Within DFT-r2SCAN, BaCu4Ga6 (P-6m2) is found to have a calculated energy band gap of 0.00 eV. AuCs₆H₃F₂ (C2/m, No. 12) was studied in DFT-HSE06, where its calculated energy band gap equals 2.86 eV. Within DFT-r2SCAN, Ca6PN2Br3 (C2/m) is found to have a calculated energy band gap of 2.42 eV. perovskite GaYO₃ was studied in GW (G0W0 from r2SCAN), where its calculated energy band gap equals 6.43 eV.